First-principles data

Crystal & Space group & System & Theory & Remark & Result \\
\hline
C10H16CdN2O4S4 & P-1 & - & r2SCAN+rVV10 & without LO-TO splitting & ω_max(Γ) 3140 cm-1 \\
tetragonal Mg14NiVO16 & P4/mmm & - & r2SCAN+U & - & 1D u_rms(Mg) at 298 K 0.063 Å; 1D u_rms(Ni) at 298 K 0.058 Å; 1D u_rms(V) at 298 K 0.053 Å; 1D u_rms(O) at 298 K 0.063 Å \\
TiSe5 & Cmcm & at 600 K & r2SCAN+rVV10 & metallic, and in good metals electrons carry most of the heat; the lattice part leaves out scattering by electrons, so may be too high & intragrain lattice thermal conductivity along a for a grain size of 100 nm 3.1 W m-1 K-1; κ_L along b in a single 100 nm grain 0.32 W m-1 K-1; single-grain lattice thermal conductivity κ_l (c axis, 100 nm grain) 1.3 W m-1 K-1 \\
rhombohedral TiNb3O6 & R-3 & electrons in the conduction band & r2SCAN+U + SOC & The undoped crystal's own electrons and holes change the coefficient by 10 μV/K or more up to 10¹⁸ per cm³ at 600 K and up to 10²⁰ at 900 K, and the second set's often at heavier doping and lower temperature too. Those values, of which some even have their sign reversed, hang on the gap, and on giving electrons and holes the same relaxation time. HSE06 gives these bands a gap of 1.36 eV & thermopower S with 1e+18 carriers/cm³ at room temperature -715 uV/K; thermopower S with 1e+19 carriers/cm³ at room temperature -517 uV/K; thermopower S with 1e+20 carriers/cm³ at room temperature -320 uV/K; thermopower S with 1e+21 carriers/cm³ at room temperature -131 uV/K \\
orthorhombic Y2Si2O7 (yttrium disilicate) & Pnma & holes in the valence band & r2SCAN + SOC & - & thermopower S with 1e+18 carriers/cm³ at room temperature 705 uV/K; thermopower S with 1e+19 carriers/cm³ at room temperature 507 uV/K; thermopower S with 1e+20 carriers/cm³ at room temperature 309 uV/K; thermopower S with 1e+21 carriers/cm³ at room temperature 115 uV/K \\
tetragonal Ca2Mg2GeSi & P4mm & electrons in the conduction band & HSE06 + SOC & - & thermopower S with 1e+18 carriers/cm³ at 900 K 31 uV/K; thermopower S with 1e+19 carriers/cm³ at 900 K -101 uV/K; thermopower S with 1e+20 carriers/cm³ at 900 K -272 uV/K; thermopower S with 1e+21 carriers/cm³ at 900 K -128 uV/K \\
orthorhombic Sc2S3 (scandium(III) sulfide) & Pnma & - & r²SCAN & - & F_vib(50 K) 41 meV/atom; F_vib(100 K) 38 meV/atom; F_vib(200 K) 25 meV/atom; F_vib(298 K) 1 meV/atom; F_vib(600 K) -112 meV/atom; F_vib(1000 K) -321 meV/atom \\
cubic Na3PSe4 & I-43m & holes & HSE06 + SOC & - & thermopower S with 1e+18 carriers/cm³ at room temperature 532 uV/K; thermopower S with 1e+19 carriers/cm³ at room temperature 336 uV/K; thermopower S with 1e+20 carriers/cm³ at room temperature 156 uV/K; thermopower S with 1e+21 carriers/cm³ at room temperature 50 uV/K \\